Lu3O6Ti [Ia-3]; r2SCAN+U; shear modulus: 67 GPa; tensile modulus: 177 GPa
Co3O24V8 [P-1]; r2SCAN+U; shear modulus: 36 GPa; tensile modulus: 87 GPa
Ag2AlAu [F-43m]; r²SCAN; shear modulus: 16 GPa; tensile modulus: 46 GPa
Hf7In14N30Zr13 [Pm]; r²SCAN; shear modulus: 61 GPa; tensile modulus: 156 GPa
Os2TaAl [Fm-3m]; r²SCAN; shear modulus: 163 GPa; tensile modulus: 413 GPa
ErRh3Be2 [Imma]; GGA-PBEsol; shear modulus: 66 GPa; tensile modulus: 175 GPa
full-Heusler LuPd2Sn; r²SCAN; shear modulus: 33 GPa; tensile modulus: 91 GPa
ScTi2O5 [Cmcm]; r²SCAN; shear modulus: 73 GPa; tensile modulus: 192 GPa
CdMgS4Si [I-4]; r2SCAN+rVV10; shear modulus: 15 GPa; tensile modulus: 40 GPa
Cr2Te4Zr [Cm]; r2SCAN+rVV10; shear modulus: 26 GPa; tensile modulus: 67 GPa
Sr7Co16PdO32 [Pm]; r2SCAN+U; shear modulus: 84 GPa; tensile modulus: 215 GPa
Ho2ReB6 [Pbam]; r²SCAN; shear modulus: 198 GPa; tensile modulus: 456 GPa
As4Li3O12 [C2/m]; r²SCAN; shear modulus: 46 GPa; tensile modulus: 117 GPa
CaGeSi [R-3m]; r2SCAN+rVV10; shear modulus: 44 GPa; tensile modulus: 108 GPa
HfNb3Se2 [P21/m]; r2SCAN+rVV10; shear modulus: 50 GPa; tensile modulus: 125 GPa
GeSi8C9 [P3m1]; r2SCAN+rVV10; shear modulus: 197 GPa; tensile modulus: 458 GPa
MgNiO4Si [Imma]; r2SCAN+U; shear modulus: 120 GPa; tensile modulus: 301 GPa
CsCuS3Si [C2/m]; r2SCAN+rVV10; shear modulus: 6 GPa; tensile modulus: 17 GPa
YSc2AlO6 [Cmc21]; r²SCAN; shear modulus: 67 GPa; tensile modulus: 177 GPa
AsLaSe4Sr4 [I4/mmm]; r2SCAN+rVV10; shear modulus: 34 GPa; tensile modulus: 83 GPa
C2MoN2NbZr4 [Pmma]; r²SCAN; shear modulus: 149 GPa; tensile modulus: 368 GPa
Mo2Al3Si [C2]; r²SCAN; shear modulus: 90 GPa; tensile modulus: 229 GPa
Cu7O32RuV8 [C2/m]; r2SCAN+U+rVV10; shear modulus: 54 GPa; tensile modulus: 139 GPa
Ag9Mg5 [P4/mmm]; r²SCAN; shear modulus: 20 GPa; tensile modulus: 55 GPa